Computed values

crystal & system & theory & chlorine 3p content of the orbital containing the added electron in the fragmented negative ion [%] & square root of the mean-square radius of the fragmented anion's excess-electron orbital [angstrom] \\
\hline
gaseous BCl3(OH2) & name: aquatrichloroboron & ωB97M-V//ωB97X-D3(BJ) & 99 & 2.1 \\